DFT results

* wurtzite ZnPo: r²SCAN+rVV10 ΔH_f -0.27 eV/atom
* DySc(BO3)2 (#5): DFT (r2SCAN) (remark: 4f moments left out) net magnetic moment μ 0.00 μB/atom
* Pt5TlP (P4/mmm): DFT (r2SCAN) density 17.82 g cm⁻³, formation energy ΔE_cp relative to the most competing phases -9 meV/atom, energy of cohesion 5.13 eV/atom, density of states at the Fermi energy 0.19 per eV per atom
* VPt8 (#139): DFT (r2SCAN) ΔH_f -0.29 eV/atom